formula  symmetry  case  functional  remark  result
AlH(N(CH₃)₃) on NiAl(110) terminated by both Al and Ni  -  -  RPBE//rev-vdW-DF2  the same calculation in rev-vdW-DF2 missed its lab check  formation energy relative to Al(s), CH₄(g), NH₃(g) and H₂(g) 2.52 eV
gas-phase reaction Cr(CO)5(NMe3) → Cr(CO)5 + NMe3  -  -  CCSD(T)//PBE0-D3(BJ)  the program warned about an electronic state  bond dissociation enthalpy at 298 K 143.6 kJ mol⁻¹
β-Si₃N₄  -  H–Ti complex (Hᵢ–Ti(Si)), charge 0, spin 1/2, about Cs symmetry, nucleus: Si with 4 N at 1.67 to 1.78 Å, 2.81 Å from the atom with the most spin  HSE06  the isotropic part lacks core polarization  isotropic hyperfine constant a(²⁹Si) -36.9 MHz; b(²⁹Si) (A∥ = a + 2b) -1.13 MHz
bare Mo(110)  -  reaction [C4H9S]* + AlEt3 → Et* + [C4H9S]AlEt2 (AlEt3 = triethylaluminium) at a full inhibitor layer of butanethiol (bound by BuSH → C4H9S* + ½ H2; 5.9 per nm²), 1.54 nm² cell, gas at 10 Pa  transition-state theory on r²SCAN+rVV10  not checked against measurements; from a constrained structure, not a true saddle; the final products' energy is unknown; with estimated vibrations  log10 of the net turnover frequency in s⁻¹ at 150 °C, neglecting competing reactions -40.6; log10 of the net turnover frequency in s⁻¹ at 250 °C, neglecting competing reactions -33.4; log10 of the net turnover frequency in s⁻¹ at 350 °C, neglecting competing reactions -28.5
a-InGaZnO₄  -  Zn atom (bonded to 4 O and 1 H; to 5 O without the defect; 1.68 Å from the defect) at interstitial H (charge -1; as H on metal; nearest metals Zn at 1.6 Å, Zn at 1.7 Å, In at 3.2 Å, In at 3.2 Å and Ga at 3.3 Å)  LAK on r²SCAN geometries  such values missed their lab check; a learned potential made the glass; usually not the lowest form at this charge  electric quadrupole interaction constant C_Q(⁶⁷Zn) 17.7 MHz
amorphous SiO₂ with 4.1 OH/nm²  -  reaction O-H* + RuO4 → O-RuO3(OH)* at a full inhibitor layer of acetic acid (bound by AcOH + OH* → C2H3O2* + H2O; 3.4 per nm²), less one molecule per cell,, supercell area 1.45 nm², p_gas = 10 Pa  transition-state theory on r²SCAN+rVV10  not checked against measurements; one patch of a glass that a learned potential made; the product can fall back, so it assumes a further step that takes 1 s; the slab has a lower form; with estimated vibrations  log10 of the net turnover frequency in s⁻¹ at 150 °C, neglecting competing reactions -19.7; log10 of the net turnover frequency in s⁻¹ at 250 °C, neglecting competing reactions -18.3; log10 of the net turnover frequency in s⁻¹ at 350 °C, neglecting competing reactions -17.3
ScRu2  P63/mmc  -  r²SCAN  not checked against measurements  a-axis ρ₀λ figure of merit in the constant-mean-free-path approximation 13.8 ×10⁻¹⁶ Ω m²; resistivity–mean free path product for transport along c, constant-λ approximation 6.60 ×10⁻¹⁶ Ω m²; direction-averaged ρ₀λ product (constant mean free path approximation) 10.1 ×10⁻¹⁶ Ω m²
reaction Ru(Me-amd)(CO)* → Ru(CO)* + Me-amd* on Ru/Si-terminated CsCl-type RuSi(110)  -  Me-amd: N,N'-dimethylacetamidinate  r²SCAN+rVV10//rev-vdW-DF2  this method puts whole depositions too far uphill  reaction energy with each species adsorbed separately 0.72 eV